Simulation summary

Q: What does r2SCAN meta-GGA give for the point defect Vac_La[0] in tetragonal LaPd6In (P4/mmm) (32 atoms per supercell, pure elements as reference)?
A: The E_form is 5.3 eV.

Q: What does r2SCAN meta-GGA give for the point defect Hf_Ca in monoclinic CaIrB (C2/m) (sublattice concentration 1/12)?
A: The a is 6.754 Å, the unit-cell edge length b is 8.795 Å, the c-axis length is 7.121 Å, the mean distance between the dopant and its 17 nearest neighbours is 3.166 Å and the change in cell volume per atom is -1.794 %.

Task: estimate the GGA-PBEsol result for the point defect Vac_Sr[0] (next to 2 Ga and 5 Zn) in orthorhombic Sr4Zn3Ga (Pmm2) (simulation box of 32 atoms).
Answer: N(E) within ~0.4 eV of E_F 0.818 states/eV per atom

Task: estimate the r2SCAN meta-GGA result for SrCaZnAs2 (Cmc21).
Answer: cell volume per atom 25 A^3/atom

Task: estimate the r2SCAN meta-GGA result for LaPdSn (P-62m).
Answer: cell volume per atom 24 A^3/atom

Task: estimate the HSE06 hybrid DFT result for a neutral Y-on-Ga antisite in YRuGa (P-6m2) (36-atom cell).
Answer: N(E) within ~0.4 eV of E_F 0.496 states/eV per atom

Q: What does rVV10 give for the point defect P_Se (site 1 of 3) in orthorhombic W2SSe3 (Pmm2) (sublattice concentration 1/12)?
A: The substitution energy E_sub is 1.1 eV.

Task: estimate the GGA-PBEsol result for the point defect Cl_F (6-fold site) in tetragonal Cs2RbTiF6 (I4/m) (sublattice concentration 1/18).
Answer: N(E) within ~0.4 eV of E_F 0.387 states/eV per atom, DOS spin polarization near E_F 97.28 %, total spin magnetic moment of the cell 3 μ_B and maximum spin magnetic moment on a single atom 0.772 μ_B

Q: What does MS-B86bl give for the (10-10) surface of Ti2Ru3Ga (P-3m1) (7.4 Å film)?
A: The vacuum work function is 3.9 eV.

Task: estimate the MACE-MPA-0 (machine-learned potential) result for the (110) facet of cubic K2YO6I (Fm-3m) (slab thickness = 5.8 Å).
Answer: surface formation energy 1.0 J m⁻²

Q: What does mBEEF give for CsIF (I4/mmm)?
A: The average electron effective mass is 1.29 m0.

Q: What does HSE06 hybrid DFT give for the point defect Mo_Nb (site 4 of 4) in orthorhombic Ta2Nb6AsP7 (Amm2) (sublattice concentration 1/12)?
A: The calculated gap between the highest occupied and lowest unoccupied levels is 0.000 eV.

Task: estimate the r2SCAN meta-GGA result for the (100) facet of tetragonal CsCuCoS2 (I-4m2) (slab thickness = 3.8 Å) (remark: doubtful).
Answer: vacuum work function 3.9 eV

Q: What does r2SCAN meta-GGA give for monoclinic Pb2SnSTeSe (Cm) (remark: doubtful: it includes the strain energy of another functional's geometry)?
A: The formation energy from the elements is -0.5 eV/atom.

Q: What does GGA-PBEsol give for the point defect Mn_Al (next to 1 C and 3 N) in rhombohedral Al8C3N4 (R-3m) (sublattice concentration 1/24)?
A: The N(E) within ~0.4 eV of E_F is 0.108 states/eV per atom, the DOS spin polarization near E_F is 61.63 % and the maximum spin magnetic moment on a single atom is 2.688 μ_B.

Task: estimate the r2SCAN meta-GGA result for RhCoHgGa (F-43m).
Answer: net spin moment 0.4 μB/atom

Q: What does GAM give for Au4In4Te7Se (Cm)?
A: The cell volume per atom is 39 A^3/atom.

Task: estimate the HSE06 hybrid DFT result for the point defect Pb_Nb (5-fold site) in gamma-Nb4N3 (sublattice concentration 1/20).
Answer: N(E) within ~0.4 eV of E_F 0.303 states/eV per atom

Task: estimate the r2SCAN meta-GGA result for Au substituting for Ni (site 1 of 5) in CrFeNi14 (P4/mmm) (1 in 28).
Answer: a 4.993 Å, c-axis length 7.058 Å, mean distance between the dopant and its 12 nearest neighbours 2.565 Å and change in cell volume per atom 2.215 %

Task: estimate the TASK result for the (110) surface of KTiPSe5 (C2/m) (13.5 Å film).
Answer: E_vac − E_CBM 4.4 eV

Task: estimate the HSE06 hybrid DFT result for orthorhombic Al4PAs3 (Pmn2_1).
Answer: calculated widest DOS gap near the Fermi level E_F 2.023 eV and calculated gap between the highest occupied and lowest unoccupied levels 2.023 eV

Q: What does HSE06 hybrid DFT give for the (100) facet of monoclinic PbSnO3 (C2/m) (slab thickness = 18.8 Å)?
A: The IP is 7.2 eV.

Task: estimate the GGA-PBEsol result for a neutral N-on-Br antisite in Li5NBr2 (Immm) (40-atom cell).
Answer: total spin magnetic moment of the cell 2 μ_B and maximum spin magnetic moment on a single atom 0.717 μ_B

Task: estimate the HSE06 hybrid DFT result for Ba substituting for Cs in CsZn4P3 (P4/mmm) (1 in 4) (remark: doubtful: it includes the strain energy of another functional's geometry).
Answer: substitution energy E_sub -0.5 eV